First-principles data

With HSEsol, we obtain for Al4MgTe7 (P1, no. 1) a static dielectric constant of 9.